Ag5In3Sb4 in Pmm2 / DFT-PBE / density of states within about 0.4 eV of the Fermi level 0.378 states/eV per atom
TaWS4 in P-3m1, -1.2% biaxial strain in the (0001) plane / DFT-PBE / density of states within about 0.4 eV of the Fermi level 0.319 states/eV per atom
SnPt3SSe7 in P3m1, +0.8% biaxial strain in the (0001) plane / r2SCAN+rVV10 / density of states within about 0.4 eV of the Fermi level 0.172 states/eV per atom
Hf3Zr2Se6Te4 in P3m1 / SCAN / density of states within about 0.4 eV of the Fermi level 0.201 states/eV per atom
Li6CoMnN4 in I222, +0.75% biaxial strain in the (001) plane / DFT-PBEsol (remark: doubtful) / density of states within about 0.4 eV of the Fermi level 0.405 states/eV per atom / energy relative to the unstrained cell 0.820 meV/atom / mean in-plane stress, positive in tension 2.432 GPa
CaAgCoAs2 in I-4m2, -1.5% biaxial strain in the (001) plane / DFT-PBE / density of states within about 0.4 eV of the Fermi level 0.689 states/eV per atom / largest spin moment on one atom 1.351 μB / energy relative to the unstrained cell 1.176 meV/atom / mean in-plane stress, positive in tension -0.688 GPa
ZrTaNb4N6 in P3m1 / DFT-PBE / density of states within about 0.4 eV of the Fermi level 0.451 states/eV per atom
TaMoCN in P-6 / vdW-DF2 / density of states within about 0.4 eV of the Fermi level 0.190 states/eV per atom
LaPdFeGe2 in F222, -1.6% biaxial strain in the (001) plane / DFT-r2SCAN / density of states within about 0.4 eV of the Fermi level 0.556 states/eV per atom / largest spin moment on one atom 2.791 μB
Ta2ReMoS8 in Pmm2 / r2SCAN+D3(BJ) / density of states within about 0.4 eV of the Fermi level 0.461 states/eV per atom
WTiO4 in Pmn21, at 2 GPa / vdW-DF-cx / density of states within about 0.4 eV of the Fermi level 0.414 states/eV per atom
BaSr2Nb3O9 in P4/mmm, -2.25% biaxial strain in the (001) plane, other dimensions held / DFT-PBEsol (remark: doubtful) / density of states within about 0.4 eV of the Fermi level 0.220 states/eV per atom / energy relative to the unstrained cell 21.14 meV/atom
PtPdAu2 in P2/m, +0.75% uniaxial strain along [100] / DFT (LDA) (remark: doubtful: the average over energy may be far from the value at the Fermi level itself, and can even change the other way) / density of states within about 0.4 eV of the Fermi level 0.630 states/eV per atom
Cu8SbAs3 in Amm2, -1% biaxial strain in the (010) plane / DFT-r2SCAN / density of states within about 0.4 eV of the Fermi level 0.298 states/eV per atom / energy relative to the unstrained cell 1.868 meV/atom / mean in-plane stress, positive in tension -2.019 GPa
HfTi7Si7Ge in Pm, +4.5% biaxial strain in the (001) plane, other dimensions held / DFT-PBE / density of states within about 0.4 eV of the Fermi level 0.486 states/eV per atom
orthorhombic MnCoSi / DFT-PBE / density of states within about 0.4 eV of the Fermi level 0.650 states/eV per atom / spin polarisation near the Fermi level -25.19 % / largest spin moment on one atom 2.929 μB [experimental value: ordered moment 3 μB (TiNiSi type, for Mn, approximate)]